DFT results

Compound; Case; Functional; Remark; Common logarithm of the net per-site reaction rate in s⁻¹ at 250 °C, competition from other reactions ignored; Common logarithm of the net per-site reaction rate in s⁻¹ at 400 °C, competition from other reactions ignored; Common logarithm of the net per-site reaction rate in s⁻¹ at 550 °C, competition from other reactions ignored
amorphous SiO2 with 4.1 OH per nm²; "reaction O-H* + MoO2Cl2 → O-MoO2Cl* + HCl at a full inhibitor layer of pivalic acid (bound by tBuCOOH + OH* → C5H9O2* + H2O; 2.8 per nm²), less one molecule per cell,, 1.45 nm² cell, gas at 10 Pa"; transition-state theory on HSE06-D3(BJ)//r2SCAN+rVV10; "not checked against measurements; one patch of a glass that a learned potential made; the slab has a lower form; with estimated vibrations"; -0.9; -0.9; -0.9